Calculated properties

hexagonal WMoTaC3 in P-6, hexagonal
functional: revTPSS
remark: doubtful: it includes the strain energy of another functional's geometry
enthalpy of formation: -0.27 eV per atom

cubic AgICl6 in Fm-3m, cubic
functional: DFT-LDA
enthalpy of formation: -0.36 eV per atom

rhombohedral CuPt in R-3m, rhombohedral
functional: DFT (PBEsol)
remark: without LO-TO splitting
ω_max(Γ): 261 cm⁻¹

hexagonal MgAg2Zn3 in P6/mmm, hexagonal
functional: r2SCAN meta-GGA
theoretical density: 7.079 g/cm^3
mean distance to the closest neighbouring atom: 2.673 Å
unit-cell parameter a: 5.136 Å
cell parameter along the c axis: 4.478 Å
average distance from the Ag site to its 6 nearest neighbors: 2.686 Å